Computed values

DFT (r2SCAN) gives a free-standing 0.71 nm thick (100) film of CoSi2 in Fm-3m (5 atomic layers, both faces Si-terminated, with 7.1 Cl atoms/nm² adsorbed in an ordered layer on the top face) a DOS(EF) normalised by the number of atoms in the conductor of 0.398 states/(eV atom).
r²SCAN+rVV10 predicts that an unsupported 5-cation-layer (111) slab cleaved from ferroelectric o-ZrO2 (Pca21) (P along c, 1 F⁻ adsorbed on the P+ surface and 1 F substituting for O on the P− surface per 46 Å²) (remark: not checked against measurements) has a mean cation–F bond length for 2-coordinate F on the negatively polarized surface of 2.19 angstrom, an average Bader charge of 2-fold cation-coordinated fluorine at the negatively polarized surface of -0.79 e, a mean cation–O bond length for 2-coordinate O on the negatively polarized surface of 2.00 angstrom, an average Bader charge of 2-fold cation-coordinated oxygen at the negatively polarized surface of -1.27 e, a mean cation–O bond length for 3-coordinate O on the negatively polarized surface of 2.16 angstrom and an average Bader charge of 3-fold cation-coordinated oxygen at the negatively polarized surface of -1.33 e.
PBEsol ΔSCF on r²SCAN+rVV10 geometries gives a surface Si atom (bonded to Si, and to 3 O of the adsorbate; 0.5 Å above the adsorbate-free surface's top heavy atom) beside reacted O3 (split into 3 × O (on Si and Ti)) on bare, unpassivated (001) surface of the C54 polymorph of TiSi2 (adsorption density 0.64 nm⁻²) (remark: its lab check passed, but had no case like this; the thin slab distorts; the surface is metastable, as it has a lower form; other products may be lower) a Si 2p3/2 core-level binding energy relative to EF (calibrated against one experimental peak) of 101.08 eV and a XPS chemical shift of Si 2p3/2 from the substrate component of 1.92 eV.
DFT (r2SCAN) predicts that an O vacancy near the interface of amorphous SiO2 on amorphous InGaZnO4 (model 2) (5.4 Å into the amorphous SiO2 from interface 1, total charge 0, reaction: Si-Si + H2O → Si-OH + H-Si) (remark: one path at one site in one model; may include a change elsewhere in the stack; not checked against measurements) has an activation energy of the forward reaction of 2.42 eV, an activation energy of the reverse reaction of 2.47 eV and a reaction energy of -0.05 eV.
hybrid DFT (HSE06) gives H in an interstitial position (H_{i}) in h-BN in No. 194 (remark: the host's gap may be too narrow) a trap level Et − Ev (+1/-1) of 3.08 eV and a trap depth Ec − Et (+1/-1) of 2.44 eV.
r²SCAN+rVV10 predicts that wurtzite AlN with Ca on 8.33% of the cation sites and Hf on 8.33% of the cation sites ((0001) film at +3% biaxial strain, one quasi-random Al40Ca4Hf4N48 cell) (remark: the same calculation in HSE06 missed its lab check) has a calculated energy gap (counting any defect levels) of 2.9 eV.
ωB97M-V//ωB97X-D3(BJ) predicts that the gas-phase dissociative ionization e⁻ + P(OMe)2 → P(OMe)⁺ + OCH3 + 2 e⁻ (remark: not checked against measurements) has a thermochemical onset at 0 K of 11.41 eV.
optB88-vdW//rev-vdW-DF2 gives SiOH on the Si-terminated (110) surface of Mo3Si (remark: the same calculation in rev-vdW-DF2 missed its lab check) a formation energy w.r.t. H2O(g) + SiH4(g) + H2(g) of -1.30 eV.
hybrid DFT (HSE06) predicts that a vanadium-for-C substitution in 3C-SiC (remark: less sure for a partly filled d or f shell; this method missed its lab check) has a trap level Et − Ev (+3/+2) of 0.66 eV, a trap depth Ec − Et (+3/+2) of 1.56 eV, a trap level Et − Ev (+2/+1) of 1.25 eV, a trap depth Ec − Et (+2/+1) of 0.98 eV, a trap level Et − Ev (+1/0) of 1.79 eV and a trap depth Ec − Et (+1/0) of 0.43 eV.
LAK on r²SCAN geometries gives an O atom (bonded to 3 Ga and 1 Zn at 1.94 to 2.31 Å) in amorphous phase of In-Ga-Zn-O with 1:4:1 cation stoichiometry (undefected host, quenched structure no. 1) (remark: such values missed their lab check; a learned potential made the glass) a C_Q(¹⁷O) of 2.69 MHz.
transition-state theory on r²SCAN on r²SCAN+rVV10 geometries gives one NH3 molecule in compacted SiO2 glass (remark: not checked against measurements; the glass is a bond-switching model; may hold only below about 10^5 Pa; uncertain by an order of magnitude or more; a real film may be far more permeable; in some cells a lower path may be missing, or one of the path's saddles is unconfirmed, so the barrier may be too low) a common logarithm of the infinite-dilution permeability in mol m⁻¹ s⁻¹ Pa⁻¹ at T = 25 °C (median of 5 supercells) of -39.2.
RPBE//r²SCAN+rVV10 gives the reaction Sn* + 4 F* + 4 Al(CH3)3(g) → Sn vacancy + Sn(CH3)4(g) + 4 AlF(CH3)2(g) at a top Sn atom (originally bonded to 6 F) on SnF4(001) (1.65 nm² cell) (remark: r2SCAN+rVV10 missed its lab check on which materials etch) a total reaction energy per atom removed of -3.61 eV.